{"formula": "amorphous SiO₂ with a surface Si-CH₃ density of 4.1 nm⁻²", "case": "O atom (in C2H4O2; bonded to C, and to Si of the surface) of reacted acetic acid (turned into C3H7O2 (with CH3 from the slab, on Si)), coverage 0.69 per nm²", "xc": "r2SCAN+rVV10", "remark": "one small patch, and a learned potential made the glass; other products may be lower", "O–C bond length [Å]": 1.45, "bond length between adsorbate O and surface Si [Å]": 1.62, "height above the topmost non-hydrogen atom of the adsorbate-free surface [Å]": -0.8}
{"formula": "amorphous HfO₂ with 6.7 OH groups/nm²", "case": "O atom (bonded to C and Hf; accepting an H bond from O) of intact adsorbed Hf(OMe)4, coverage 0.84 per nm²", "xc": "r2SCAN+rVV10", "remark": "one small patch, and a learned potential made the glass", "O–C bond length [Å]": 1.40, "O–Hf bond length [Å]": 2.00, "hydrogen-bond distance to the H of the donor O–H group [Å]": 1.74, "height above the topmost non-hydrogen atom of the adsorbate-free surface [Å]": 0.2}
{"formula": "hydroxylated alpha-phase Al₂O₃ (0001) with 15.3 × 10¹⁴ bridging OH groups per cm²", "case": "O atom (bonded to C and Hf; one of 4 alike) of intact adsorbed Hf(OiPr)4, coverage 0.73 per nm²", "xc": "r2SCAN+rVV10", "O–C bond length [Å]": 1.40, "O–Hf bond length [Å]": 1.93, "height above the topmost non-hydrogen atom of the adsorbate-free surface [Å]": 4.4}
{"formula": "β-Si3N4(0001) with 6.0 F and 6.0 NH per nm²", "case": "O atom (in C4H12HfO4; bonded to C and Hf, and to Si of the surface) of reacted Hf(OMe)4 (turned into C4H12FHfO4 (with F from the slab, on Si)), coverage 0.67 per nm²", "xc": "r2SCAN+rVV10", "remark": "other products may be lower", "O–C bond length [Å]": 1.45, "O–Hf bond length [Å]": 2.37, "bond length between adsorbate O and surface Si [Å]": 1.67, "height above the topmost non-hydrogen atom of the adsorbate-free surface [Å]": 0.2}
{"formula": "pristine Rh(111)", "case": "O atom (in C8H10O2Ru; bonded to C; one of 2 alike) of the adsorbed product of the step Ru(dmbd)(CO)3 → Ru(dmbd)(CO)2* + CO* (dmbd = 2,3-dimethylbutadiene), coverage 1.01 per nm²", "xc": "r2SCAN+rVV10", "remark": "the product may have lower forms", "O–C bond length [Å]": 1.18, "height above the topmost non-hydrogen atom of the adsorbate-free surface [Å]": 2.8}
{"formula": "(2×1)-reconstructed Si(100) surface with each dimer atom capped by one H", "case": "O atom (in C4H9O; bonded to C, and to Si of the surface) of reacted butanal (turned into C4H9O (with H from the slab, on Si)), coverage 0.85 per nm²", "xc": "r2SCAN+rVV10", "remark": "other products may be lower", "O–C bond length [Å]": 1.43, "bond length between adsorbate O and surface Si [Å]": 1.65, "height above the topmost non-hydrogen atom of the adsorbate-free surface [Å]": 1.6}
{"formula": "bare, unpassivated (110) RuAl", "case": "O atom (bonded to C and Ti, and to Ru of the surface) of intact adsorbed Ti(OMe)4, coverage 1.00 per nm²", "xc": "r2SCAN+rVV10", "O–C bond length [Å]": 1.41, "O–Ti bond length [Å]": 1.97, "bond length between adsorbate O and surface Ru [Å]": 2.11, "height above the topmost non-hydrogen atom of the adsorbate-free surface [Å]": 2.2}
{"formula": "4H-SiC", "sg": "P63mc", "case": "As on Si's site next to interstitial O, 4H polytype, charge +1, C1 symmetry", "xc": "PBEsol at r2SCAN's lattice", "d(O–C) at the defect [Å]": 1.379}
{"formula": "pristine Mo(110)", "case": "O atom (in C6H5CoO; bonded to C, and to 2 Mo of the surface) of the adsorbed product of the step CoCp(CO)2 → Co(C5H5)(CO)* + CO*, coverage 0.89 per nm²", "xc": "r2SCAN+rVV10", "remark": "the product may have lower forms", "O–C bond length [Å]": 1.35, "shortest O(adsorbate)–Mo(surface) bond length [Å]": 2.16, "d_max(O–Mo_surf) [Å]": 2.35, "height above the topmost non-hydrogen atom of the adsorbate-free surface [Å]": 1.8}
{"formula": "NiSi(010) (clean surface, Pnma indexing, b = shortest axis)", "case": "O atom (bonded to C, and to Si of the surface) of intact adsorbed CO2, coverage 0.89 per nm²", "xc": "r2SCAN+rVV10", "remark": "the thin slab distorts; the surface is metastable, as it has a lower form", "O–C bond length [Å]": 1.39, "bond length between adsorbate O and surface Si [Å]": 1.68, "height above the topmost non-hydrogen atom of the adsorbate-free surface [Å]": 1.5}
{"formula": "bare, unpassivated (10-10) AlN", "case": "O atom (bonded to C) of intact adsorbed CO, coverage 1.08 per nm²", "xc": "r2SCAN+rVV10", "O–C bond length [Å]": 1.13, "height above the topmost non-hydrogen atom of the adsorbate-free surface [Å]": 2.7}
{"formula": "pristine Cu(111)", "case": "O atom (in C8H8O2Ru; bonded to C; one of 2 alike) of reacted tricarbonyl(1,3-cyclohexadiene)ruthenium (split into C8H8O2Ru (on Cu) and CO (on Cu)), coverage 1.14 per nm²", "xc": "r2SCAN+rVV10", "remark": "other products may be lower", "O–C bond length [Å]": 1.16, "height above the topmost non-hydrogen atom of the adsorbate-free surface [Å]": 2.8}
{"formula": "bare W(110)", "case": "O atom (in C6H5CoO; bonded to C, and to W of the surface) of the adsorbed product of the step CoCp(CO)2 → Co(C5H5)(CO)* + CO*, coverage 0.88 per nm²", "xc": "r2SCAN+rVV10", "remark": "the product may have lower forms", "O–C bond length [Å]": 1.32, "bond length between adsorbate O and surface W [Å]": 2.07, "height above the topmost non-hydrogen atom of the adsorbate-free surface [Å]": 2.1}
{"formula": "gaseous tetraethoxozirconium (Zr(OEt)4)", "case": "O atom (bonded to C and Zr; one of 4 alike), isolated molecule", "xc": "r2SCAN+rVV10", "O–C bond length [Å]": 1.40, "O–Zr bond length [Å]": 1.94}
{"formula": "pristine Ru(0001)", "case": "O atom (bonded to C and Si, and to Ru of the surface) of intact adsorbed SiMe3(OMe), coverage 0.99 per nm²", "xc": "r2SCAN+rVV10", "O–C bond length [Å]": 1.44, "O–Si bond length [Å]": 1.70, "bond length between adsorbate O and surface Ru [Å]": 2.33, "height above the topmost non-hydrogen atom of the adsorbate-free surface [Å]": 2.4}
{"formula": "pristine Ir(111)", "case": "O atom (bonded to C and Al, and to Ir of the surface) of intact adsorbed AlMe2(OiPr), coverage 0.98 per nm²", "xc": "r2SCAN+rVV10", "remark": "partly dissociated, with a bond stretched by over 18%", "O–C bond length [Å]": 1.44, "O–Al bond length [Å]": 1.80, "bond length between adsorbate O and surface Ir [Å]": 2.15, "height above the topmost non-hydrogen atom of the adsorbate-free surface [Å]": 2.2}
{"formula": "gaseous bis(hexafluoroacetylacetonato)palladium (Pd(hfac)2)", "case": "O atom (bonded to C and Pd; one of 4 alike), isolated molecule", "xc": "r2SCAN+rVV10", "O–C bond length [Å]": 1.26, "O–Pd bond length [Å]": 1.98}
{"formula": "pristine Co(0001)", "case": "O atom (bonded to C; one of 3 alike) of intact adsorbed Mo(CO)6, coverage 1.19 per nm²", "xc": "r2SCAN+rVV10", "remark": "at best metastable, as a reacted form is lower", "O–C bond length [Å]": 1.14, "height above the topmost non-hydrogen atom of the adsorbate-free surface [Å]": 4.1}
{"formula": "hydroxylated anatase TiO2(001), with 4.7 terminal OH per nm²", "case": "O atom (in C6H15O3Ti; bonded to C and Ti, and to Ti of the surface) of the adsorbed product of the step O-Ti(OiPr)3* + H2O → O-Ti(OH)(OiPr)2* + iPrOH (earlier: Ti(OiPr)4 binds at O-H and loses OiPr as iPrOH), coverage 0.78 per nm²", "xc": "r2SCAN+rVV10", "remark": "the real surface's full reconstruction is left out; the product may have lower forms", "O–C bond length [Å]": 1.46, "O–Ti bond length [Å]": 2.03, "bond length between adsorbate O and surface Ti [Å]": 1.97, "height above the topmost non-hydrogen atom of the adsorbate-free surface [Å]": 0.4}
{"formula": "bare Si0.5Ge0.5(100), with buckled dimers (p(2×2))", "case": "O atom (bonded to C, and to Si of the surface) of intact adsorbed acetic acid, coverage 0.82 per nm²", "xc": "r2SCAN+rVV10", "remark": "one random arrangement of the alloy", "O–C bond length [Å]": 1.26, "bond length between adsorbate O and surface Si [Å]": 1.81, "height above the topmost non-hydrogen atom of the adsorbate-free surface [Å]": 0.9}
{"formula": "bare, unpassivated (110) InP", "case": "O atom (bonded to C, and to In of the surface) of intact adsorbed acetic acid, coverage 0.68 per nm²", "xc": "r2SCAN+rVV10", "O–C bond length [Å]": 1.23, "bond length between adsorbate O and surface In [Å]": 2.26, "height above the topmost non-hydrogen atom of the adsorbate-free surface [Å]": 1.0}